Formula & System & Method & Remark & Result \\
\hline
hydroxyl-covered m-HfO₂(1̄11) with terminal OH at 2.3/nm², bridging OH at 2.3/nm² and H₂O at 2.3/nm² & Mo atom (bonded to 6 F, and to 2 O of the surface) of intact adsorbed MoF6, adsorbate coverage of 0.76 per nm² & r²SCAN ΔSCF on r²SCAN+rVV10 geometries & not checked against measurements; a bond of the surface opens; less sure, as electrons probably drifted into a level that the hole pulls down; less sure for a transition metal in a compound & core-level Mo 3d5/2 binding-energy shift (relative to Mo bonded to 6 F in gaseous MoF6) -4.23 eV; final-state (screening) part of the Mo 3d5/2 shift (relative to Mo bonded to 6 F in gaseous MoF6) -2.68 eV \\
GaN(10-10), with one F on each top Ga and one H on each top N & Mo atom (in Cl2MoO2; bonded to 2 O and 2 Cl, and to 2 F of the surface) of reacted MoO2Cl2 (turned into Cl2FMoO2 (with F from the slab, on F and Ga)), adsorbate coverage of 1.01 per nm² & r²SCAN ΔSCF on r²SCAN+rVV10 geometries & not checked against measurements; other products may be lower; less sure, as electrons probably drifted into a level that the hole pulls down; less sure for a transition metal in a compound & core-level Mo 3d5/2 binding-energy shift (relative to Mo bonded to 2 O and 2 Cl in gaseous MoO2Cl2) -0.61 eV; final-state (screening) part of the Mo 3d5/2 shift (relative to Mo bonded to 2 O and 2 Cl in gaseous MoO2Cl2) -1.72 eV \\
bare Si(100), with buckled dimers (p(2×2)) & Mo atom (bonded to 2 O and 2 Cl) of intact adsorbed MoO2Cl2, coverage 0.85 per nm² & HSE06 ΔSCF on r²SCAN+rVV10 geometries & not checked against measurements; at best metastable, as a reacted form is lower; less sure, as electrons probably drifted into a level that the hole pulls down; about the mean of a spin-split line; less sure for a transition metal in a compound & core-level Mo 3d5/2 binding-energy shift (relative to Mo bonded to 2 O and 2 Cl in gaseous MoO2Cl2) -5.27 eV \\